Computed values

## palmierite-type Ba3Nb2O8 [R-3m], +1% biaxial strain in the (0001) plane, other dimensions held
r2SCAN results
⟨dNN⟩: 2.034 Å
shortest Ba–X distance (X in the first shell): 2.577 Å
longest Ba bond length in the first coordination shell: 2.796 Å

## orthorhombic CCr2O4Ti2Zr [Imm2], with the lattice vectors of Cr2ZrTi2CN4
r2SCAN results
remark: doubtful
⟨dNN⟩: 2.116 Å
⟨d⟩ from the O site to its 6 NNs: 2.178 Å

## C4H8N2O4 [C2/m], +1.2% shear strain between [100] and [010]
HSE06+D3 results
⟨dNN⟩: 1.125 Å
shortest O–X distance (X in the first shell): 1.253 Å
longest O bond length in the first coordination shell: 1.254 Å

## trigonal MoSeTe3Zr [P3m1], +2.25% shear deformation between [11-20] and [0001]
r²SCAN+rVV10 results
⟨dNN⟩: 2.742 Å
shortest Se–X distance (X in the first shell): 2.657 Å
longest Se bond length in the first coordination shell: 2.672 Å

## monoclinic NaS2Sb [C2/m], (001) in-plane biaxial strain of +3%, no out-of-plane cell relaxation
r2SCAN results
⟨dNN⟩: 2.573 Å
shortest Sb–X distance (X in the first shell): 2.403 Å
longest Sb bond length in the first coordination shell: 3.049 Å

## orthorhombic BaAuGa intermetallic [Pnma], with the lattice vectors of CaAuGa
r2SCAN results
⟨dNN⟩: 2.734 Å
⟨d⟩ from the Ba site to its 16 NNs: 3.376 Å

## monoclinic Pb5SSe4 [C2/m], (001) in-plane biaxial strain of +2%, no out-of-plane cell relaxation
HSE06 results
⟨dNN⟩: 3.064 Å
shortest S–X distance (X in the first shell): 3.024 Å
longest S bond length in the first coordination shell: 3.072 Å

## orthorhombic Bi2N2OSTh4 [C222], (100) in-plane biaxial strain of +1.5%, no out-of-plane cell relaxation
HSE06 results
⟨dNN⟩: 2.634 Å
shortest N–X distance (X in the first shell): 2.471 Å
longest N bond length in the first coordination shell: 2.479 Å

## trigonal Co3AgAl4 intermetallic [P3m1], with the lattice vectors of Co3CuAl4
r²SCAN+rVV10 results
⟨dNN⟩: 2.490 Å
⟨d⟩ from the Ag site to its 12 NNs: 2.697 Å

## monoclinic scandium bismuth oxide (ScBiO3) [Cc], +1.5% [001] uniaxial strain, lateral dimensions fixed
PBEsol results
⟨dNN⟩: 2.117 Å
shortest Bi–X distance (X in the first shell): 2.200 Å
longest Bi bond length in the first coordination shell: 2.485 Å

## cubic gadolinium tin carbide (Gd3SnC) [Pm-3m], with the lattice vectors of Gd3SnO
PBEsol results
⟨dNN⟩: 2.579 Å
⟨d⟩ from the C site to its 6 NNs: 2.382 Å

## tetragonal molybdenum iron gallium nitride (Mo2FeGaN) [P4/mmm], with the lattice vectors of Cr2FeGaN
r2SCAN results
remark: doubtful: a control may not isolate what it is meant to, or may not be quite as described
⟨dNN⟩: 2.122 Å
⟨d⟩ from the Mo site to its 2 NNs: 1.982 Å

## C3H5NSe2 [P-1], on the lattice of C3H5NS2
r²SCAN+D3(BJ) results
⟨dNN⟩: 1.237 Å
first-shell ⟨d⟩ at the Se site: 1.883 Å

## hexagonal diamond Si, +2.25% shear deformation between [0001] and [1-100]
HSE06 results
⟨dNN⟩: 2.346 Å
shortest Si–X distance (X in the first shell): 2.344 Å
longest Si bond length in the first coordination shell: 2.369 Å

## rhombohedral S [R-3], (11-20) in-plane biaxial strain of -2.25%, no out-of-plane cell relaxation
HSE06+D3 results
⟨dNN⟩: 2.043 Å
shortest S–X distance (X in the first shell): 2.043 Å
longest S bond length in the first coordination shell: 2.044 Å

## tetragonal AgCdCuSiTe4 [I-4], (001) in-plane biaxial strain of +1.6%, no out-of-plane cell relaxation
HSE06 results
⟨dNN⟩: 2.640 Å
shortest Ag–X distance (X in the first shell): 2.808 Å
longest Ag bond length in the first coordination shell: 2.808 Å

## trigonal tungsten cobalt platinum silicide (W2CoPt2Si4) [P3m1], with the lattice vectors of W2CoNi2Si4
r2SCAN results
⟨dNN⟩: 2.314 Å
first-shell ⟨d⟩ at the Pt site: 2.463 Å

## PtSSe [P3m1], +1% uniaxial strain along [11-20], other dimensions held
r²SCAN+D3(BJ) results
⟨dNN⟩: 2.445 Å
shortest S–X distance (X in the first shell): 2.407 Å
longest S bond length in the first coordination shell: 2.426 Å

## rhombohedral COZr3 [R-3], with the lattice vectors of Zr3NO
r2SCAN results
⟨dNN⟩: 2.254 Å
⟨d⟩ from the C site to its 6 NNs: 2.270 Å

## trigonal S2Se2Sn3Te2 [P3m1], with the lattice vectors of Pt3S2Se2Te2
r²SCAN+D3(BJ) results
⟨dNN⟩: 2.649 Å
⟨d⟩ from the Sn site to its 6 NNs: 2.675 Å

## Y5ScSb6 [C2/m], +1.5% biaxial strain in the (001) plane, other dimensions held
r2SCAN results
⟨dNN⟩: 3.073 Å
shortest Sc–X distance (X in the first shell): 3.042 Å
longest Sc bond length in the first coordination shell: 3.049 Å

## tin zinc selenide (SnZnSe2), 2D sheet
PBEsol results
⟨dNN⟩: 2.547 Å
height difference Δz between the highest and lowest atoms: 4.863 Å
unit cell dimension a: 3.969 Å
⟨d⟩ from the Zn site to its 4 NNs: 2.472 Å

## Tl4CdHgS4 [P2/m], on the lattice of Tl4CdHgSe4
PBEsol results
⟨dNN⟩: 2.602 Å
first-shell ⟨d⟩ at the S site: 2.344 Å

## cubic copper indium scandium oxide (CuIn4ScO8) [F-43m], with the lattice vectors of CuIn4AlO8
r2SCAN results
⟨dNN⟩: 2.057 Å
⟨d⟩ from the Sc site to its 4 NNs: 2.018 Å